Fe1 Rh3 (space group P6₃/mmc, #194) (with the lattice vectors of NbRh₃) was studied in TM, where its density of states within about 0.2 eV of the Fermi energy equals 1.349 states/eV per atom, its spin polarization near the Fermi level equals 11.56 % and its maximum site-projected spin moment equals 3.186 μB. Within PBEsol, Au2 Cu1 Ni3 Sn2 (space group Pm, #6) (under uniaxial strain of -1.2% in the [100] direction) is found to have a density of states within about 0.2 eV of the Fermi energy of 0.553 states/eV per atom, an elastic strain energy of 0.730 meV/atom and a stress along the uniaxial loading direction (positive for tension) of -1.482 GPa. Co3 Cu7 (space group C2/m, #12) was studied in OFR2, where its density of states within about 0.2 eV of the Fermi energy equals 0.771 states/eV per atom, its spin polarization near the Fermi level equals -59.23 % and its maximum site-projected spin moment equals 1.628 μB. Within MVS, Li1 Mg2 Sc2 (space group I4/mmm, #139) (+3% biaxial strain in (100), no Poisson relaxation) (remark: doubtful: the average over energy may be far from the value at the Fermi level itself, and can even change the other way) is found to have a density of states within about 0.2 eV of the Fermi energy of 0.757 states/eV per atom. Within LDA, I3 Ru1 (space group P3̄1m, #162) is found to have a density of states within about 0.2 eV of the Fermi energy of 1.136 states/eV per atom and a maximum site-projected spin moment of 0.000 μB. Within N12, Ag1 Hf1 Zr1 (space group I4mm, #107) is found to have a density of states within about 0.2 eV of the Fermi energy of 0.519 states/eV per atom, a ⟨vF⟩ of 4.295 10⁵ m/s, a Hill-averaged shear modulus GH of 47.69 GPa, an E_VRH of 125.3 GPa, a total energy with respect to the P4/nmm structure of -1.88 meV/atom and an isotropic Poisson ratio (VRH) of 0.314. Within r2SCAN-L, Re1 Ru2 Sb1 (space group Fm3̄m, #225) (with the lattice vectors of MnRu₂Sb) is found to have a density of states within about 0.2 eV of the Fermi energy of 0.596 states/eV per atom, a ⟨vF⟩ of 3.693 10⁵ m/s, a spin polarization near the Fermi level of 67.31 % and a maximum site-projected spin moment of 1.848 μB. Within HISS, Al3 Nb1 Ru4 (space group P4/mmm, #123) is found to have a density of states within about 0.2 eV of the Fermi energy of 0.269 states/eV per atom, a Hill-averaged shear modulus GH of 135.2 GPa, an E_VRH of 344.0 GPa, a C11 of 450.4 GPa, a C12 of 157.7 GPa and a C13 of 144.9 GPa. Cu2 Nb1 Ni2 Rh1 (space group Imm2, #44) was studied in revTPSS, where its density of states within about 0.2 eV of the Fermi energy equals 0.704 states/eV per atom. TaMoAsP (space group Imm2) (+0.75% uniaxial strain along [100]) was studied in PBEsol, where its density of states within about 0.2 eV of the Fermi energy equals 0.380 states/eV per atom, its ⟨vF⟩ equals 4.861 10⁵ m/s, its elastic strain energy equals 0.739 meV/atom and its stress along the uniaxial loading direction (positive for tension) equals 2.044 GPa. Nb2 Pt3 Ru1 Si4 (space group P4̄m2, #115) (under 15 GPa pressure) was studied in r2SCAN, where its density of states within about 0.2 eV of the Fermi energy equals 0.446 states/eV per atom. Nb2 S2 Te4 W1 (space group P3m1, #156) was studied in LDA, where its density of states within about 0.2 eV of the Fermi energy equals 0.956 states/eV per atom. Within HLE17, Ca1 Ni1 Sn1 (space group P4/nmm, #129) (under uniaxial strain of -2% in the [001] direction) is found to have a density of states within about 0.2 eV of the Fermi energy of 0.736 states/eV per atom. Sc3 Tl1 (space group Pm3̄m, #221) was studied in LDA, where its density of states within about 0.2 eV of the Fermi energy equals 1.883 states/eV per atom and its ⟨vF⟩ equals 1.534 10⁵ m/s. Within r2SCAN, Ti1 Y1 Zr6 (space group P6̄m2, #187) (with the lattice vectors of ScTiZr₆) is found to have a density of states within about 0.2 eV of the Fermi energy of 0.670 states/eV per atom. GeWSSe3 (space group Pm) was studied in HSE06, where its density of states within about 0.2 eV of the Fermi energy equals 0.178 states/eV per atom. Within rSCAN, hexagonal PdTe is found to have a density of states within about 0.2 eV of the Fermi energy of 0.516 states/eV per atom and a ⟨vF⟩ of 5.803 10⁵ m/s. Within r2SCAN, Rh3AgCu2Al2 (space group Pmmm) (+1.6% uniaxial strain along [010]) is found to have a density of states within about 0.2 eV of the Fermi energy of 0.359 states/eV per atom, an elastic strain energy of 2.450 meV/atom and a stress along the uniaxial loading direction (positive for tension) of 3.635 GPa. Ag4 Ga3 Mg1 Sr2 (space group P4̄m2, #115) was studied in vdW-DF2, where its density of states within about 0.2 eV of the Fermi energy equals 0.535 states/eV per atom. P1 Pt5 Zn1 (space group P4/mmm, #123) was studied in OFR2, where its density of states within about 0.2 eV of the Fermi energy equals 0.440 states/eV per atom. Mg1 Mo1 N2 (space group R3̄m, #166) was studied in mTASK, where its density of states within about 0.2 eV of the Fermi energy equals 0.275 states/eV per atom and its ⟨vF⟩ equals 4.846 10⁵ m/s. Ni2 Se3 (space group R3̄, #148) (-0.5% biaxial strain parallel to (0001)) was studied in LAK, where its density of states within about 0.2 eV of the Fermi energy equals 0.577 states/eV per atom. Within vdW-DF3-opt1, Al3 Pt2 (space group P3̄m1, #164) is found to have a density of states within about 0.2 eV of the Fermi energy of 0.173 states/eV per atom. Within PBEsol, Te4 V5 (space group I4/m, #87) (shear strain of +0.75% between the [001] and [110] directions) is found to have a density of states within about 0.2 eV of the Fermi energy of 0.680 states/eV per atom, a spin polarization near the Fermi level of -5.59 %, a maximum site-projected spin moment of 0.107 μB, an elastic strain energy of 0.146 meV/atom and a stress in shear of 0.328 GPa.